## CaSn2N2 (space group P-3m1)
r2SCAN results
static relative permittivity: 17.2